Simulation summary

DFT-r2SCAN run on Ba1 Bi1 O6 Pt1 (P312) (remark: without LO-TO splitting) finished: maximum zone-center phonon frequency (no LO-TO splitting) = 637 1/cm
DFT-r2SCAN run on Bi1 In1 O4 (Cmmm) (remark: without LO-TO splitting) finished: maximum zone-center phonon frequency (no LO-TO splitting) = 677 1/cm
rVV10 run on Hf2S4Br3Cl (P1) (remark: without LO-TO splitting) finished: maximum zone-center phonon frequency (no LO-TO splitting) = 512 1/cm
PET-OMAD-S (machine-learned potential) run on Pt4Au (R-3m) (remark: without LO-TO splitting) finished: maximum zone-center phonon frequency (no LO-TO splitting) = 183 1/cm
DFT-PBEsol run on PbHfO3 (P21/m) (remark: without LO-TO splitting) finished: maximum zone-center phonon frequency (no LO-TO splitting) = 670 1/cm
DFT-r2SCAN run on chalcopyrite AgAlS2 (I-42d), +2.4% biaxial strain in the (001) plane, other dimensions held (remark: without LO-TO splitting) finished: maximum zone-center phonon frequency (no LO-TO splitting) = 417 1/cm
DFT-PBEsol run on Ca1 Ga1 Ni2 (R-3m) (remark: without LO-TO splitting) finished: maximum zone-center phonon frequency (no LO-TO splitting) = 277 1/cm
SevenNet-l3i5 (machine-learned potential) run on N2 O1 Ti2 (I4/mmm) (remark: without LO-TO splitting) finished: maximum zone-center phonon frequency (no LO-TO splitting) = 693 1/cm
DFT-PBEsol run on Cu6 Nb1 Ti2 (P6/mmm) (remark: without LO-TO splitting) finished: maximum zone-center phonon frequency (no LO-TO splitting) = 271 1/cm
DFT-PBEsol run on Ba2 Li1 N1 Te1 (P4/mmm) (remark: doubtful: two programs disagree under PBEsol; without LO-TO splitting) finished: maximum zone-center phonon frequency (no LO-TO splitting) = 330 1/cm
MACE-MPA-0 (machine-learned potential) run on LuGaSe2 (Pm) (remark: doubtful; without LO-TO splitting) finished: maximum zone-center phonon frequency (no LO-TO splitting) = 201 1/cm
r²SCAN+D3(BJ) run on Sn3SSe5 (P3m1), on the lattice of Pt3SSe5 (remark: without LO-TO splitting) finished: maximum zone-center phonon frequency (no LO-TO splitting) = 337 1/cm